Computed values

## clean Si(100) surface with the p(2×2) buckled-dimer reconstruction, one impact of a neutral 50 eV Ne atom, incident perpendicular to a 0 K slab, targeted 0.1 Å from the uppermost Si atom, undeflected path passing 0.10 Å from a top Si atom and 1.82 Å from one 1.4 Å below the top, depths positive below and negative above the uppermost host atom
r2SCAN molecular dynamics results
remark: the pseudopotentials make the closest collision's repulsion too low; one trajectory, not a mean
E_kin,proj(t = 31.1 fs): 2.04 eV
E_kin,proj(t = 45.6 fs): 2.16 eV

## 4H-SiC [P6₃mc, No. 186], As_Si-C_Si, 4H, q = +1, Si site (4 × C at 1.88–1.89 Å)
r2SCAN results
remark: such values missed their lab check; the frozen core may make Si's shifts 10 to 20% too large
ΔEB(Si 2p) relative to the perfect crystal (initial state, mean of 2 atoms 2.6 Å from the defect centre): 0.44 eV
Si 2p initial-state CLS (binding-energy scale, perfect-crystal reference) of one atom at a distance of 2.7 Å from the defect centre: 0.48 eV
Si 2p initial-state CLS (binding-energy scale, perfect-crystal reference) of one atom at a distance of 3.4 Å from the defect centre: 0.31 eV
ΔEB(Si 2p) relative to the perfect crystal (initial state, mean of 3 atoms 4.0 Å from the defect centre): 0.30 eV
Si 2p initial-state CLS (binding-energy scale, perfect-crystal reference) of one atom at a distance of 4.5 Å from the defect centre: 0.28 eV

## chlorinated monoclinic HfO₂(1̄11) surface at a Cl coverage of 9.2 nm⁻², reaction Hf(acnac)2* + Cl* + Hacnac(g) → Hf(acnac)3* + HCl(g) (acnac = 4-iminopent-2-en-2-olate) at a top Hf atom (originally bonded to 4 O and 3 Cl), surface unit cell of 1.31 nm²
r2SCAN+rVV10 results
remark: not checked against measurements; includes the strain of a crowded layer; may include a rearrangement of the surface
reaction energy ΔE for taking up the ligand: 0.32 eV

## uncovered (110) face of molybdenum, C atom (bonded to 2 H, and to 3 Mo of the surface) of intact adsorbed CH2, adsorption density 0.89 nm⁻²
PBEsol ΔSCF on r2SCAN+rVV10 geometries results
C 1s binding energy (referenced to the Fermi level, calibrated to one measured line): 283.59 eV

## Fe_6 on low-temperature (α) cristobalite SiO₂(101), 4.9 F·nm⁻², minimum-energy configuration found, non-reacted with the surface
HSE06+D3(BJ)//r2SCAN+rVV10 results
remark: the same calculation in r2SCAN+rVV10 missed its lab check; rests on an intact structure that is metastable against reacting with the surface
fragmentation energy, N → 4 + 2 atoms, both fragments adsorbed: 4.03 eV

## Si–N bond cleavage in SiF₃-NHSi(CH₃)₃ (a cluster model of SiCN) by HF in aqueous solution, 3 additional explicit water molecules, 1 M etchant, associative mechanism
ωB97M-V/C-PCM//B3LYP-D4 results
remark: this method missed its lab check; ωB97M-V's Si-N barriers are far below those from measured etch rates
ΔG‡(25 °C, largest rise from reactants or any earlier minimum): 76.2 kJ/mol
lg(k/s⁻¹) per bond from Eyring theory at 25 °C and c(etchant) = 1 mol/L: -0.6

## VSi₂ [P6₂22, No. 180], C40, [1̄21̄0](0001) shear, all other σij = 0
r2SCAN results
τ_true at shear strain γ = 19.2%: 23.8 GPa
τ_true at shear strain γ = 20.1%: 23.9 GPa
τ_true at shear strain γ = 21%: 23.8 GPa
τ_true at shear strain γ = 24.5%: 9.31 GPa

## ZrS₂-supported PtSSe layer (S-Pt-Se bottom to top) in AbC BcA registry, stacking notation starts at the bottom, capitals mark anions, common in-plane lattice imposed on the layers
HSE06-D3(BJ) on r2SCAN+rVV10 geometries results
remark: not checked against measurements; sensitive to the layer spacing, which this method didn't relax
energy difference ΔE from the AbC AbC configuration: 44.58 meV per unit cell